{"formula": "BaSrMgTeO₆", "sg": "F4̄3m", "xc": "DFT-r2SCAN", "remark": "signs depend on the cell's orientation", "piezoelectric stress coefficient (e14) [C/m²]": -0.30}
{"formula": "BaPdIrO₆", "sg": "P312", "xc": "r2SCAN and HSE06", "remark": "signs depend on the cell's orientation", "piezoelectric stress coefficient (e14) [C/m²]": -0.13, "piezoelectric stress coefficient (e22) [C/m²]": -0.17}
{"formula": "Cu₂CdGeSe₂S₂", "sg": "Fmm2", "xc": "DFT-r2SCAN", "remark": "signs depend on the cell's orientation", "piezoelectric stress coefficient (e15) [C/m²]": -0.12, "piezoelectric stress coefficient (e24) [C/m²]": 0.22, "piezoelectric stress coefficient (e31) [C/m²]": -0.02, "piezoelectric stress coefficient (e32) [C/m²]": 0.20, "piezoelectric stress coefficient (e33) [C/m²]": 0.14}
{"formula": "GaAlSe3", "sg": "Cmc21", "xc": "r2SCAN+rVV10 and r2SCAN", "remark": "signs depend on the cell's orientation", "piezoelectric stress coefficient (e15) [C/m²]": -0.23, "piezoelectric stress coefficient (e24) [C/m²]": -0.06, "piezoelectric stress coefficient (e31) [C/m²]": -0.22, "piezoelectric stress coefficient (e32) [C/m²]": -0.02, "piezoelectric stress coefficient (e33) [C/m²]": 0.04}
{"formula": "erbium iron borate", "sg": "R32", "xc": "r2SCAN+U and HSE06", "remark": "signs depend on the cell's orientation", "piezoelectric stress coefficient (e11) [C/m²]": -0.79, "piezoelectric stress coefficient (e14) [C/m²]": 0.32}
{"formula": "ordered ZnSe₀.₂S₀.₈", "sg": "P3m1", "xc": "DFT-r2SCAN", "remark": "signs depend on the cell's orientation", "piezoelectric stress coefficient (e15) [C/m²]": 0.09, "piezoelectric stress coefficient (e22) [C/m²]": -0.02, "piezoelectric stress coefficient (e31) [C/m²]": 0.12, "piezoelectric stress coefficient (e33) [C/m²]": -0.15}
{"formula": "In₅S₅Br", "sg": "Pmn2₁", "xc": "DFT-r2SCAN", "remark": "signs depend on the cell's orientation", "piezoelectric stress coefficient (e15) [C/m²]": -0.04, "piezoelectric stress coefficient (e24) [C/m²]": 0.03, "piezoelectric stress coefficient (e31) [C/m²]": -0.10, "piezoelectric stress coefficient (e32) [C/m²]": -0.32, "piezoelectric stress coefficient (e33) [C/m²]": -0.29}
{"formula": "AuGaCr₄S₈", "sg": "F4̄3m", "xc": "r2SCAN and PBEsol+U", "remark": "signs depend on the cell's orientation", "piezoelectric stress coefficient (e14) [C/m²]": -0.12}
{"formula": "SeF", "sg": "P1", "xc": "r2SCAN+rVV10 and r2SCAN", "remark": "signs depend on the cell's orientation", "piezoelectric stress coefficient (e21) [C/m²]": 0.04, "piezoelectric stress coefficient (e22) [C/m²]": -0.03, "piezoelectric stress coefficient (e23) [C/m²]": -0.01, "piezoelectric stress coefficient (e24) [C/m²]": -0.03, "piezoelectric stress coefficient (e25) [C/m²]": -0.01, "piezoelectric stress coefficient (e26) [C/m²]": -0.02}
{"formula": "15R-silicon carbide", "sg": "R3m", "xc": "DFT-r2SCAN", "remark": "signs depend on the cell's orientation", "piezoelectric stress coefficient (e15) [C/m²]": 0.02, "piezoelectric stress coefficient (e22) [C/m²]": -0.01, "piezoelectric stress coefficient (e31) [C/m²]": -0.02, "piezoelectric stress coefficient (e33) [C/m²]": 0.07}
{"formula": "magnesium sulfide", "sg": "P6₃mc", "xc": "DFT-r2SCAN", "remark": "signs depend on the cell's orientation", "piezoelectric stress coefficient (e15) [C/m²]": -0.18, "piezoelectric stress coefficient (e31) [C/m²]": -0.20, "piezoelectric stress coefficient (e33) [C/m²]": 0.43}
{"formula": "NiAsF", "sg": "P2₁", "xc": "r2SCAN and PBEsol+U", "remark": "signs depend on the cell's orientation", "piezoelectric stress coefficient (e14) [C/m²]": 0.02, "piezoelectric stress coefficient (e16) [C/m²]": -0.02, "piezoelectric stress coefficient (e21) [C/m²]": 0.28, "piezoelectric stress coefficient (e22) [C/m²]": -0.19, "piezoelectric stress coefficient (e23) [C/m²]": 0.02, "piezoelectric stress coefficient (e25) [C/m²]": -0.13}
{"formula": "ScTi₂O₅", "sg": "Cc", "xc": "r2SCAN+U and HSE06", "remark": "signs depend on the cell's orientation", "piezoelectric stress coefficient (e31) [C/m²]": -0.24, "piezoelectric stress coefficient (e32) [C/m²]": 0.09, "piezoelectric stress coefficient (e33) [C/m²]": 0.06, "piezoelectric stress coefficient (e35) [C/m²]": -0.12}
{"formula": "SrMg₂BiSb", "sg": "P3m1", "xc": "r2SCAN+rVV10 and r2SCAN", "remark": "signs depend on the cell's orientation", "piezoelectric stress coefficient (e15) [C/m²]": 0.00, "piezoelectric stress coefficient (e22) [C/m²]": 0.00, "piezoelectric stress coefficient (e31) [C/m²]": -0.01, "piezoelectric stress coefficient (e33) [C/m²]": 0.01}
{"formula": "KTbGeS₄", "sg": "P2₁", "xc": "r2SCAN+rVV10 and r2SCAN", "remark": "signs depend on the cell's orientation", "piezoelectric stress coefficient (e34) [C/m²]": -0.06, "piezoelectric stress coefficient (e36) [C/m²]": 0.03}
{"formula": "Sr3P4", "sg": "Fdd2", "xc": "r2SCAN+rVV10 and r2SCAN", "remark": "signs depend on the cell's orientation", "piezoelectric stress coefficient (e15) [C/m²]": 0.04, "piezoelectric stress coefficient (e24) [C/m²]": -0.06, "piezoelectric stress coefficient (e31) [C/m²]": 0.08, "piezoelectric stress coefficient (e32) [C/m²]": 0.06, "piezoelectric stress coefficient (e33) [C/m²]": 0.21}
{"formula": "TeSe₃O₉", "sg": "Cc", "xc": "DFT-r2SCAN", "remark": "signs depend on the cell's orientation", "piezoelectric stress coefficient (e31) [C/m²]": -0.49, "piezoelectric stress coefficient (e32) [C/m²]": -0.29, "piezoelectric stress coefficient (e33) [C/m²]": 0.05, "piezoelectric stress coefficient (e35) [C/m²]": -0.43}
{"formula": "Ga₂GeSe", "sg": "I4̄2d", "xc": "DFT-r2SCAN", "remark": "signs depend on the cell's orientation", "piezoelectric stress coefficient (e14) [C/m²]": 0.45, "piezoelectric stress coefficient (e36) [C/m²]": 0.42}
{"formula": "In2Te2Se", "sg": "Cc", "xc": "r2SCAN+rVV10 and r2SCAN", "remark": "signs depend on the cell's orientation", "piezoelectric stress coefficient (e11) [C/m²]": -0.22, "piezoelectric stress coefficient (e12) [C/m²]": 0.17, "piezoelectric stress coefficient (e13) [C/m²]": -0.01, "piezoelectric stress coefficient (e15) [C/m²]": -0.14, "piezoelectric stress coefficient (e24) [C/m²]": 0.01, "piezoelectric stress coefficient (e26) [C/m²]": 0.11}
{"formula": "Ag₂SiS₃", "sg": "Cc", "xc": "DFT-r2SCAN", "remark": "signs depend on the cell's orientation", "piezoelectric stress coefficient (e31) [C/m²]": -0.25, "piezoelectric stress coefficient (e32) [C/m²]": 0.05, "piezoelectric stress coefficient (e33) [C/m²]": 0.25, "piezoelectric stress coefficient (e35) [C/m²]": -0.01}
{"formula": "BaGaSnH", "sg": "P3m1", "xc": "DFT-r2SCAN", "remark": "signs depend on the cell's orientation", "piezoelectric stress coefficient (e15) [C/m²]": 0.28, "piezoelectric stress coefficient (e22) [C/m²]": 0.08, "piezoelectric stress coefficient (e31) [C/m²]": -0.26, "piezoelectric stress coefficient (e33) [C/m²]": 0.46}
{"formula": "Ga2Te2Se", "sg": "Cc", "xc": "r2SCAN+rVV10 and r2SCAN", "remark": "signs depend on the cell's orientation", "piezoelectric stress coefficient (e31) [C/m²]": 0.01, "piezoelectric stress coefficient (e32) [C/m²]": -0.02, "piezoelectric stress coefficient (e33) [C/m²]": 0.25, "piezoelectric stress coefficient (e35) [C/m²]": 0.01}
{"formula": "defect chalcopyrite mercury gallium telluride", "xc": "r2SCAN+rVV10 and r2SCAN", "remark": "signs depend on the cell's orientation", "piezoelectric stress coefficient (e14) [C/m²]": 0.16, "piezoelectric stress coefficient (e15) [C/m²]": -0.03, "piezoelectric stress coefficient (e31) [C/m²]": 0.02, "piezoelectric stress coefficient (e36) [C/m²]": 0.15}
{"formula": "bismuth disulfide", "sg": "P2₁", "xc": "r2SCAN+rVV10 and r2SCAN", "remark": "signs depend on the cell's orientation", "piezoelectric stress coefficient (e14) [C/m²]": 0.00, "piezoelectric stress coefficient (e16) [C/m²]": 0.01, "piezoelectric stress coefficient (e21) [C/m²]": -0.14, "piezoelectric stress coefficient (e22) [C/m²]": -0.39, "piezoelectric stress coefficient (e23) [C/m²]": 0.06, "piezoelectric stress coefficient (e25) [C/m²]": 0.00}